Simulation summary

Mg₂CdZn₂Se₅ (R3m), ε_biax = +0.5% in the (0001) plane / GW (G0W0@r2SCAN) / calculated VBM–CBM gap: 2.4 eV
In₃Ga₂P₃Sb₂ (R3m), under uniaxial strain of +2% in the [1-100] direction / r2SCAN+D3(BJ)+SOC / calculated VBM–CBM gap: 0.0 eV
V₂Rh₃ (Immm), 16 GPa / AM05 / DOS within ~0.2 eV of E_F: 1.019 states/eV per atom
SrSbAs2 (C2/m) / rev-vdW-DF2 (remark: doubtful: it includes the strain energy of another functional's geometry) / mixing energy relative to SrSb₃ and SrAs₃ in the C2/m structure: 10.76 meV atom⁻¹